Calculated properties

1. Ti$_2$ZrHfO$_8$ (P2, No. 3): GGA-PBE (remark: doubtful: it includes the strain energy of another functional's geometry) E$_{mix}$ (ref. ZrTiO$_4$ and HfTiO$_4$, both P2/c) -0.016 meV per atom